clean TiO₂ anatase (101), ordered monolayer of the amine C12H27N (R-NH2 → RNH2*, R = dodecyl), molecules packed at 5.17 per nm², 2 to a cell | optB88-vdW on rev-vdW-DF2 geometries (remark: this kind of calculation missed its lab check; such changes were mostly too negative) | surface-dipole contribution to the work function change on coating (vacuum-level step, no band bending) -2.90 eV
the gas-phase reaction HfCl3 → HfCl2 + Cl | ωB97M-V//PBE0-D3(BJ) (remark: not checked against measurements; spin-contaminated) | enthalpy change for the reaction at 298 K 490.7 kJ/mol
Si-terminated Mo₃Si(110) with additional Si adatoms on top, lateral cell area: 1.35 nm² | rev-vdW-DF2 (remark: at best metastable in rev-vdW-DF2) | surface work function at 20.7 adsorbates/nm² 4.52 eV | average Bader charge per adsorbate at a coverage of 20.7 nm⁻² -0.04 e
a-SiO₂ slab with 4.1 surface OH per nm², reaction O-H* + Ru(tmm)(CO)3 → O-Ru(CO)3(tmm·H)* (Ru(tmm)(CO)3 = tricarbonyl(trimethylenemethane)ruthenium) at a full inhibitor layer of tris(dimethylamino)(methyl)silane (bound by SiMe(NMe2)3 + H* → SiC5H15N2* + C2H7N; 1.4 per nm²), slab cell with a surface area of 1.45 nm² | HSE06-D3(BJ)//r²SCAN+rVV10 (remark: not checked against measurements; from a constrained structure, not a true saddle; one patch of a glass that a learned potential made; the slab has a lower form) | energy of the transition state with respect to the separated reactants 0.95 eV | ΔE‡ (from the adsorbed state) 1.65 eV | ΔE‡ shift of the TS level by the inhibitor (inhibited − uninhibited, best site on each) 0.83 eV